MgIn<sub>2</sub>Se<sub>4</sub> (I-4, tetragonal), Ge at the In position (site 1 of 2), 1 in 10 / HSE06 hybrid DFT / calculated widest gap near the Fermi level: 1.449 eV / calculated gap between filled and empty levels: 0.446 eV / net spin moment of the cell: 1 μB / largest spin moment on one atom: 0.152 μB
CaAl<sub>4</sub> (I4/mmm, tetragonal), (100)-oriented surface, 10.7 Å film / HISS / density of states within about 0.2 eV of the Fermi level: 0.249 states/eV per atom
LaPtAs (P-6m2, hexagonal), (11-20)-oriented surface, 10.8 Å film / r2SCAN meta-GGA / density of states within about 0.2 eV of the Fermi level: 0.311 states/eV per atom
Zr<sub>2</sub>PtPdGa<sub>2</sub> (P-6m2, hexagonal), (11-20)-oriented surface, 4.5 Å film / GGA-PBEsol / work function: 4.46 eV
ordered Hf<sub>0.125</sub>Ti<sub>0.875</sub>N (Cmmm, orthorhombic), neutral N self-interstitial, 32-atom cell / r2SCAN meta-GGA / density of states within about 0.4 eV of the Fermi level: 0.375 states/eV per atom
ZrSeTe (P2<sub>1</sub>/m, monoclinic) / HSE06+D3(BJ) (remark: doubtful) / calculated smallest direct gap: 0.460 eV
Hf<sub>2</sub>Zr<sub>2</sub>VS<sub>10</sub> (P3m1, trigonal) / HSE06+D3(BJ) / largest spin moment on one atom: 1.138 μB
Pd4AuIn (C2/m), (100) surface, 16.8 Å film / HSE06 hybrid DFT (remark: doubtful) / density of states within about 0.2 eV of the Fermi level: 0.299 states/eV per atom
InGa2AlSe6 (C2/c), (001) surface, 13.0 Å film / GGA-PBEsol / surface energy: 0.29 J/m²
Zr<sub>2</sub>GaN (R-3m, rhombohedral) / r2SCAN+D3(BJ) / density of states within about 0.4 eV of the Fermi level: 0.355 states/eV per atom
La<sub>2</sub>AgCu (Pmc2<sub>1</sub>, orthorhombic), (110)-oriented surface, 11.0 Å film / HSE06 hybrid DFT (remark: doubtful: it includes the strain energy of another functional's geometry) / surface energy: 0.99 J/m²
SrCa<sub>5</sub>Se<sub>6</sub> (C2/m, monoclinic), As at the Se position (site 1 of 2), 1 in 18 / r2SCAN meta-GGA / lattice constant a: 7.379 Å / lattice constant b: 12.75 Å / lattice constant c: 7.309 Å / mean distance from the doped site to its 6 nearest neighbours: 3.024 Å / change in volume per atom: 0.285 %
La2Au4GaSi3 (C222) / HSE06 hybrid DFT / density of states within about 0.4 eV of the Fermi level: 0.290 states/eV per atom
MgWRh2 (P4/mmm) / DFT-LDA / elastic constant C13: 141.8 GPa / elastic constant C33: 234.3 GPa / elastic constant C44: 130.4 GPa / Poisson's ratio (Hill average): 0.268 / longitudinal speed of sound in a polycrystal: 5.292 km/s / transverse speed of sound in a polycrystal: 2.979 km/s
Ta<sub>2</sub>GaC MAX phase, Pt at the Ga position, 1 in 8 / r2SCAN meta-GGA / lattice constant a: 3.114 Å / lattice constant c: 13.55 Å / mean distance from the doped site to its 12 nearest neighbours: 2.970 Å / change in volume per atom: 0.461 %
Co3Ni2ZnSi9 (C2/c), far pair / GGA-PBEsol / density of states within about 0.4 eV of the Fermi level: 0.323 states/eV per atom
CoAl5 (P-3m1), (10-10) surface, 9.7 Å film / GGA-PBEsol / density of states within about 0.2 eV of the Fermi level: 0.555 states/eV per atom / spin polarisation near the Fermi level: -10.06 % / largest spin moment on one atom: 0.643 μB
PtSbAs (P213), (001) surface, 6.2 Å film / GW (G0W0@r2SCAN) / calculated band gap: 0.91 eV
Zr2SOH2Br2 (Pm) / revTPSS (remark: doubtful: it includes the strain energy of another functional's geometry) / energy of mixing from ZrSHBr and ZrOHBr in the R3m structure: 1.461 meV/atom
TaCuAl<sub>6</sub> (P4/mmm, tetragonal) / HSE06 hybrid DFT / density of states within about 0.4 eV of the Fermi level: 0.421 states/eV per atom
Y<sub>9</sub>ZnGa<sub>2</sub> (Cmmm, orthorhombic) / PET-MAD-S 1.6 (machine-learned potential) / shear modulus (Hill average): 26.49 GPa / Young's modulus (Hill average): 66.90 GPa / highest zone-centre vibration of the computed cell: 171.1 cm⁻¹ / energy of mixing from Y3Zn and Y3Ga in the P4/mmm structure: -6.540 meV/atom / Poisson's ratio (Hill average): 0.263 / longitudinal speed of sound in a polycrystal: 4.090 km/s
Ta5Nb3C8 (P4/mmm), neutral Nb vacancy (site 1 of 2), 32-atom cell / GGA-PBEsol / density of states within about 0.4 eV of the Fermi level: 0.324 states/eV per atom
RbAuO (I4/mmm, tetragonal) / r2SCAN meta-GGA / volume: 24.1 Å³ per atom
Al<sub>3</sub>NP<sub>2</sub> (P-4m2, tetragonal), neutral antisite P on the Al sublattice (site 2 of 3), 48-atom cell / HSE06 hybrid DFT / calculated widest gap near the Fermi level: 0.804 eV / calculated gap between filled and empty levels: 0.000 eV
BaCuSi (P4/nmm) / HSE12+SOC / calculated band gap: 0.00 eV
Ge<sub>5</sub>Se<sub>6</sub> (C2/m, monoclinic), neutral Ge vacancy (site 3 of 3), 33-atom cell / GGA-PBEsol / density of states within about 0.4 eV of the Fermi level: 0.439 states/eV per atom
Be2HgZnS4 (Cm) / HSE06 hybrid DFT / lattice constant a: 12.52 Å / lattice constant b: 3.693 Å / lattice constant c: 6.435 Å / density: 4.668 g/cm³ / mean distance to the nearest neighbour: 2.182 Å / β of the conventional cell: 99.71 °
ScZr<sub>2</sub>Zn<sub>3</sub> (P4/mmm, tetragonal) / r2SCAN meta-GGA / lattice constant a: 3.309 Å / lattice constant c: 10.06 Å
ordered Sb<sub>2</sub>S<sub>1.5</sub>Te<sub>1.5</sub> (P1, triclinic), Sn at the Sb position (next to 2 S), 1 in 12 / GGA-PBEsol / lattice constant a: 7.157 Å / lattice constant b: 7.136 Å / lattice constant c: 8.232 Å / mean distance from the doped site to its 2 nearest neighbours: 2.550 Å / change in volume per atom: -2.203 %
LuNi (Pnma, orthorhombic), (010)-oriented surface, 8.0 Å film / DFT-LDA / calculated band gap: 0.00 eV
Co<sub>2</sub>AlSi (Fm-3m, cubic), (110)-oriented surface, 5.9 Å film / PET-OMat-S (machine-learned potential) / surface energy: 1.46 J/m²
GeBiTe<sub>3</sub> (P2<sub>1</sub>/m, monoclinic) / HSE06 hybrid DFT / density of states within about 0.4 eV of the Fermi level: 0.423 states/eV per atom